DFT results

Crystal, Symmetry, System, Functional, Result, expt.
Mg2Zn3O5, R3m, -, r2SCAN, density 4.560 g/cm³; average nearest-neighbor distance 1.970 angstrom; a-axis length 3.230 angstrom; c-axis length 39.26 angstrom; O-site bond length averaged over the 4 nearest neighbours 1.973 angstrom, -
SrSnO3, R-3, -, r2SCAN, density 5.741 g/cm³; average nearest-neighbor distance 2.139 angstrom; a-axis length 5.610 angstrom; c-axis length 16.20 angstrom; Sr-site bond length averaged over the 6 nearest neighbours 2.533 angstrom, "SrSnO3 (orthorhombic, Pnma): density = 6.56 g/cm³ (powder, X-ray density)"
In2Ga2Al3N7, R3m, -, r2SCAN, density 5.366 g/cm³; average nearest-neighbor distance 1.936 angstrom; a-axis length 3.234 angstrom; c-axis length 56.19 angstrom; N-site bond length averaged over the 4 nearest neighbours 1.992 angstrom, -
AgHfNbO5, C2/c, -, PBEsol, density 6.104 g/cm³; average nearest-neighbor distance 1.938 angstrom; a-axis length 8.123 angstrom; cell parameter along the b axis 8.780 angstrom; c-axis length 7.934 angstrom; cell angle beta (conventional cell) 118.0 degrees, -
Ba2LiAgP2, C2/m, -, HSE06, density 4.848 g/cm³; average nearest-neighbor distance 2.851 angstrom; a-axis length 19.28 angstrom; cell parameter along the b axis 4.501 angstrom; c-axis length 7.788 angstrom; cell angle beta (conventional cell) 113.8 degrees, -
Ni3Sb, Pm-3m, -, r2SCAN, density 9.828 g/cm³; average nearest-neighbor distance 2.611 angstrom; a-axis length 3.692 angstrom; Sb-site bond length averaged over the 12 nearest neighbours 2.611 angstrom, -
AgNiSb2, P-3m1, -, r2SCAN, density 8.272 g/cm³; average nearest-neighbor distance 2.662 angstrom; a-axis length 4.132 angstrom; c-axis length 5.566 angstrom; Ag-site bond length averaged over the 8 nearest neighbours 2.892 angstrom, -
SrMg4S2O3, Cm, -, r2SCAN, density 3.081 g/cm³; average nearest-neighbor distance 2.115 angstrom; a-axis length 13.32 angstrom; cell parameter along the b axis 3.559 angstrom; c-axis length 9.042 angstrom; cell angle beta (conventional cell) 131.7 degrees, -
Pt2CdCu, P4/mmm, -, r2SCAN, density 15.50 g/cm³; average nearest-neighbor distance 2.673 angstrom; a-axis length 2.895 angstrom; c-axis length 7.235 angstrom; Cu-site bond length averaged over the 12 nearest neighbours 2.706 angstrom, -
Ca2La4Pd3Pt3, I4/mmm, -, r2SCAN, density 9.056 g/cm³; average nearest-neighbor distance 3.098 angstrom; a-axis length 5.117 angstrom; c-axis length 21.57 angstrom; average distance from Pd to its 8 nearest neighbors 3.127 angstrom; average distance from Pt to its 8 nearest neighbors 3.128 angstrom, -
GaP, Pa-3, -, r2SCAN, density 4.468 g/cm³; average nearest-neighbor distance 2.316 angstrom; a-axis length 6.690 angstrom; P-site bond length averaged over the 4 nearest neighbours 2.390 angstrom, "GaP (zincblende, F-43m): density = 4.13 g/cm³ (300 K)"
half-Heusler LiMgP, F-43m, -, r2SCAN, density 1.936 g/cm³; average nearest-neighbor distance 2.588 angstrom; a-axis length 5.977 angstrom; P-site bond length averaged over the 8 nearest neighbours 2.588 angstrom, a = 6.02 Å (antifluorite type)
RbClF, I4/mmm, -, r2SCAN, density 3.132 g/cm³; average nearest-neighbor distance 2.420 angstrom; a-axis length 3.981 angstrom; c-axis length 18.72 angstrom; Rb-site bond length averaged over the 5 nearest neighbours 2.817 angstrom, -
Al3PAsSb, Cm, -, r2SCAN, density 3.555 g/cm³; average nearest-neighbor distance 2.441 angstrom; a-axis length 13.54 angstrom; cell parameter along the b axis 4.081 angstrom; c-axis length 5.768 angstrom; cell angle beta (conventional cell) 115.2 degrees, -
Li2LuBiTe4, P2/m, -, r2SCAN, density 6.494 g/cm³; average nearest-neighbor distance 3.049 angstrom; a-axis length 7.519 angstrom; cell parameter along the b axis 4.338 angstrom; c-axis length 7.559 angstrom; cell angle beta (conventional cell) 109.6 degrees, -
K4PdPtS4, Cm, -, r2SCAN, density 3.910 g/cm³; average nearest-neighbor distance 2.701 angstrom; a-axis length 11.57 angstrom; cell parameter along the b axis 3.625 angstrom; c-axis length 11.87 angstrom; cell angle beta (conventional cell) 90.25 degrees, -
GaSeCl, P21/m, -, r2SCAN+D3(BJ), density 3.911 g/cm³; average nearest-neighbor distance 2.235 angstrom; a-axis length 5.492 angstrom; cell parameter along the b axis 3.796 angstrom; c-axis length 7.500 angstrom; cell angle beta (conventional cell) 90.75 degrees, GaSeCl (phase not stated): density = 3.54 g/cm³
TaNbF8, Cmmm, -, r2SCAN+D3(BJ), density 5.375 g/cm³; average nearest-neighbor distance 1.915 angstrom; a-axis length 5.780 angstrom; c-axis length 5.778 angstrom; average distance from Nb to its 6 nearest neighbors 2.038 angstrom; average distance from Ta to its 6 nearest neighbors 1.939 angstrom, -
Rb2AgRhF6, Fm-3m, -, r2SCAN, density 5.040 g/cm³; average nearest-neighbor distance 2.244 angstrom; a-axis length 8.677 angstrom; Rb-site bond length averaged over the 12 nearest neighbours 3.073 angstrom, -
Zn2Hf2SO5, P1, -, r2SCAN, density 7.724 g/cm³; average nearest-neighbor distance 2.043 angstrom; a-axis length 5.329 angstrom; cell parameter along the b axis 5.524 angstrom; c-axis length 5.666 angstrom; average distance from O to its 4 nearest neighbors 2.198 angstrom, -
Y3Zr3SbAs5, Cm, -, r2SCAN, density 6.229 g/cm³; average nearest-neighbor distance 2.759 angstrom; a-axis length 6.953 angstrom; cell parameter along the b axis 12.02 angstrom; c-axis length 7.009 angstrom; cell angle beta (conventional cell) 109.3 degrees, -
B2AsP, P-4m2, -, r2SCAN, density 4.190 g/cm³; average nearest-neighbor distance 2.000 angstrom; average distance from P to its 4 nearest neighbors 1.983 angstrom; average distance from As to its 4 nearest neighbors 2.052 angstrom, -
Ti5WAu2, P-4m2, -, r2SCAN, density 10.44 g/cm³; average nearest-neighbor distance 2.584 angstrom; a-axis length 5.055 angstrom; c-axis length 5.088 angstrom; W-site bond length averaged over the 14 nearest neighbours 2.935 angstrom, -
Rb2CdGeS4, I-4, -, r2SCAN, density 3.507 g/cm³; average nearest-neighbor distance 2.552 angstrom; a-axis length 7.355 angstrom; average Rb-site bond length (first coordination sphere) 3.460 angstrom, -
Heusler MnFe2Si, -, +0.8% biaxial strain parallel to (110), PBEsol, density 7.615 g/cm³; average nearest-neighbor distance 2.386 angstrom; shortest Mn–X distance (X in the first shell) 2.389 angstrom; longest center-to-vertex distance in the Mn coordination polyhedron 2.407 angstrom; strain component in the direction normal to (110) -0.602 %, -
F, R-3m, -, HSE06+D3, density 1.996 g/cm³, F2 (solid): density = 1.9 g/cm³
CsZnAs, P4/nmm, -, r2SCAN, density 5.265 g/cm³; average nearest-neighbor distance 2.915 angstrom; a-axis length 4.407 angstrom; Zn-site bond length averaged over the 4 nearest neighbours 2.613 angstrom, -
Hg3S2Se, R3m, -, r2SCAN, density 7.583 g/cm³; average nearest-neighbor distance 2.584 angstrom; a-axis length 4.249 angstrom; c-axis length 62.59 angstrom; Hg-site bond length averaged over the 4 nearest neighbours 2.605 angstrom, -
Cu2In2S3O, Cm, -, r2SCAN, density 4.835 g/cm³; average nearest-neighbor distance 2.090 angstrom; a-axis length 13.50 angstrom; cell parameter along the b axis 3.751 angstrom; c-axis length 6.412 angstrom; cell angle beta (conventional cell) 97.38 degrees, -
TiW6Ga, Amm2, -, r2SCAN, density 16.05 g/cm³; average nearest-neighbor distance 2.716 angstrom; a-axis length 3.190 angstrom; cell parameter along the b axis 8.924 angstrom; c-axis length 8.875 angstrom; W-site bond length averaged over the 14 nearest neighbours 2.916 angstrom, -
CuY2S3, P-3m1, -, r2SCAN, density 4.731 g/cm³; average nearest-neighbor distance 2.679 angstrom; a-axis length 3.876 angstrom; c-axis length 9.106 angstrom; Cu-site bond length averaged over the 6 nearest neighbours 2.620 angstrom, -
HfZr3Cl8, R3m, -, HSE06+D3, density 4.743 g/cm³; average nearest-neighbor distance 2.566 angstrom; a-axis length 6.712 angstrom; c-axis length 19.80 angstrom; average distance from Zr to its 6 nearest neighbors 2.585 angstrom; average distance from Hf to its 6 nearest neighbors 2.556 angstrom, -